YAgSe2 in P-3m1, element: Ag / PBEsol, harmonic / single-axis r.m.s. vibration amplitude of silver at 298 K calculated with the PBEsol functional 0.153 Å